Task: estimate the SCAN result for the (110) surface of zinc blende AlN (9.3-Å-thick slab) (remark: doubtful: it includes the strain energy of another functional's geometry).
Answer: specific surface energy 2.50 J m-2